In experiments on AsI3 (R-3) at ambient pressure, the band gap is 2.08 eV (293 K, indirect, optical absorption). We ran PBE0 on arsenic triiodide (AsI₃) (space group R-3) (at 1.5 GPa) and found that its calculated VBM–CBM gap is 3.19 eV.
We ran DFT (LDA) on Pt₂HfSe₆ (space group P-3m1) (+1% uniaxial strain along [1-100], other dimensions held) and found that its electronic DOS in a window of about ±0.2 eV centered on the Fermi energy is 0.145 states/eV per atom.
When Co₂MoTi₃ (space group Fmm2) is calculated with EAM (force field) (remark: doubtful: it relaxed to a cell whose proportions differ from the given one's by over 8%; without LO-TO splitting), the maximum zone-center phonon frequency (no LO-TO splitting) is 344 cm^-1.
We ran DFT-PBEsol on LiMg2O4 (space group Imma) (remark: doubtful) and found that its electronic DOS in a window of about ±0.4 eV centered on the Fermi energy is 0.162 states/eV per atom.
We ran PBEsol+D3(BJ) on CdAg (space group Pm-3m) and found that its elastic tensor component C44 is 70.77 GPa.
We ran PET-OMat-S (machine-learned potential) on W₂TiHfSi₄ (space group Pm) and found that its lowest zone-centre optic mode frequency (negative when imaginary) is 93.57 cm^-1.
We ran DFT (LDA) on TiCsBr₃ (space group P6₃/mmc) (+3% biaxial strain in the (0001) plane) (remark: doubtful: the k-mesh, or the interpolation on it, may be too coarse) and found that its net magnetization is 0.25 μ_B/atom.
We ran DFT-PBEsol on fluorite-type PtSn2 (space group Fm-3m) and found that its ΔEf is -0.48 eV/atom.